Simulation summary

Al (111) deposited on SiO₂ (110) [I4̄2d] by r2SCAN+rVV10 -> shortest distance across 1.76 Å
δ-NbN (100) deposited on Ba₃In₂O₆ (001) by r2SCAN+rVV10 -> shortest distance across 2.00 Å, interface dipole 1.29 eV
Fm-3m Cu(110) on P213 FeSi(110) by r2SCAN+rVV10 -> shortest distance across 2.36 Å, interface dipole -0.773 eV
Mo₂GaC (101̄2) deposited on LaOCl (001) by r2SCAN+rVV10 -> shortest distance across 2.60 Å, interface dipole 0.396 eV
YPt₃ (110) deposited on BaPbO₃ (001) by r2SCAN+rVV10 -> shortest distance across 1.99 Å, interface dipole -1.40 eV
SiTe₂ (0001) deposited on AlInN₂ (100) [wurtzite (11-20)] by r2SCAN+rVV10 -> shortest distance across 2.95 Å, interface dipole -0.0378 eV
Ag (111) deposited on LaTaO₄ (100), lattice match 3 by r2SCAN+rVV10 -> shortest distance across 2.46 Å, interface dipole 1.00 eV
Ta (110) deposited on orthorhombic BaTiO₃ (010) by r2SCAN+rVV10 -> shortest distance across 2.08 Å, interface dipole 1.38 eV
Im-3m Mo(110) on P42/mnm CoF2(100) by r2SCAN+rVV10 -> shortest distance across 2.10 Å, interface dipole -1.04 eV
Ag (110) deposited on Sr₂SnS₄ (010) by r2SCAN+rVV10 -> shortest distance across 2.53 Å, interface dipole 1.03 eV
MoC (101̄0) deposited on MgGeO₃ (110), lattice match 2 by r2SCAN+rVV10 -> shortest distance across 1.50 Å, interface dipole 1.44 eV
MoC (112̄0) deposited on rhombohedral Al₂O₃ (011̄2) by r2SCAN+rVV10 -> shortest distance across 2.13 Å, interface dipole 0.340 eV
Pt₃Si (101̄) deposited on Mg₂Si (110) by r2SCAN+rVV10 -> shortest distance across 2.26 Å, interface dipole 1.14 eV
Pm-3m MgPd(100) on P41212 SiO2(001) by r2SCAN+rVV10 -> shortest distance across 2.01 Å
Cu (100) deposited on SrTiO₃ (100), lattice match 2 by r2SCAN+rVV10 -> shortest distance across 2.01 Å, interface dipole 0.511 eV
Nb (100) deposited on Ca₄P₂O (001) by r2SCAN+rVV10 -> shortest distance across 2.93 Å, interface dipole 2.25 eV
1T'-MoTe₂ (001) deposited on CsHgF₃ (110) by r2SCAN+rVV10 -> shortest distance across 2.96 Å, interface dipole -0.696 eV
Sc₂Si₂O₇ (110) deposited on Si (100), lattice match 2 by r2SCAN+rVV10 -> shortest distance across 1.77 Å, interface dipole -0.862 eV
Ni₂Si (001) deposited on BaSe (100) by r2SCAN+rVV10 -> shortest distance across 2.36 Å, interface dipole 1.69 eV
ZrAl₃ (001) deposited on cubic CdS (110) by r2SCAN+rVV10 -> shortest distance across 2.55 Å, interface dipole -0.300 eV
MgAl₂C₂ (101̄1) deposited on Si (111), lattice match 2 by r2SCAN+rVV10 -> shortest distance across 1.98 Å
BaMoO₃ (100) deposited on Ga₂AsP (001) [zincblende (100)], lattice match 4 by r2SCAN+rVV10 -> shortest distance across 1.92 Å, interface dipole -0.810 eV
TiAlN₂ (001) [rock salt (100)] deposited on Ca₄Bi₂O (001) by r2SCAN+rVV10 -> shortest distance across 2.52 Å, interface dipole -0.839 eV
fcc Co (110) deposited on AlGaN₂ (100) [wurtzite (11-20)], lattice match 2 by r2SCAN+rVV10 -> shortest distance across 1.96 Å, interface dipole -0.0436 eV